DFT results

We ran transition-state theory on optB88-vdW//r2SCAN+rVV10 (no better than guessing on published processes) on the initial uptake of MoOCl4 after the inhibitor butanethiol (100 Pa; a layer with a one-molecule gap in each cell wherever it stays) on uncovered TiN(100) compared with amorphous SiO2 having an OH density of 4.1 nm⁻² (precursor pressure at the surface 10 Pa) (remark: r2SCAN+rVV10 missed its lab check on sticking probabilities; first steps on ideal surfaces, not a film's selectivity; one patch of a glass that a learned potential made; the limits are for a further step that takes 1 s or no time; the slab has a lower form; this approach missed its lab check on selectivity; uptake on TiN(100) is rough) and found that its lower bound on log₁₀(r_TiN(100)/r_SiO2) at 250 °C is -1.8, its lower bound on log₁₀(r_TiN(100)/r_SiO2) at 400 °C is -4.5, its lower bound on log₁₀(r_TiN(100)/r_SiO2) at 550 °C is -6.1, its upper bound of the log10 uptake-rate ratio of TiN(100) to SiO2 at 250 °C is 1.1, its upper bound of the log10 uptake-rate ratio of TiN(100) to SiO2 at 400 °C is 1.8 and its upper bound of the log10 uptake-rate ratio of TiN(100) to SiO2 at 550 °C is 2.1.